DFT results

We ran PBEsol0 on Ge₅Si₃ (P3m1) (-0.8% uniaxial strain along [11-20]) and found that its calculated Eg^dir is 1.612 eV. We ran B3PW91 on Al₄AsP₃ (P4̄3m) and found that its calculated Eg^dir is 2.513 eV. When LaOH (Fddd) (at 3 GPa) is calculated with HSE06, the calculated Eg^dir is 3.314 eV. When stishovite-type BeF₂ is calculated with r²SCAN, the calculated Eg^dir is 10.09 eV.